Task: estimate the HSE06 with spin–orbit coupling result for the junction between InₓGa₁₋ₓAs (x = 0.375) and InₓGa₁₋ₓP (x = 0.75), strained to In₀.₃₇₅Ga₀.₆₂₅As (001).
Answer: electron barrier from the first layer into the second 0.321 eV, hole barrier from the first layer into the second 0.425 eV, theoretical first layer's gap 0.743 eV and theoretical second layer's gap 1.49 eV

Task: estimate the r2SCAN+rVV10 with HSE06 band edges result for cubic ZnSe(110) grown on mullite-type Bi₂Al₄O₉(010).
Answer: valence offset (film less substrate) 1.59 eV and conduction offset (film less substrate) 0.0724 eV